First-principles data

DFT-r2SCAN gives tetragonal Ti2WPd (No. 123) a width of hyperbolic range of 0.00 eV and a mean interband ε2 from 800 to 2500 nm of 41. DFT-r2SCAN predicts that Rh4Pt5Zn (P4/mmm) has a resistivity times mean free path along worst axis of 18.1 ×10⁻¹⁶ Ω m². DFT-r2SCAN gives tetragonal Er5Au2Bi (No. 140) a mean Bader basin volume (Er) of 19.5 Å³, a mean Bader basin volume (Au) of 33.5 Å³ and a mean Bader basin volume (Bi) of 42.3 Å³. r²SCAN+rVV10 predicts that monoclinic BiIn2SbTe4 (No. 10) has a colour CIELAB (L*) of 85, a colour CIELAB (a*) of 4, a colour CIELAB (b*) of -7 and a colour CIELAB (C*) of 8.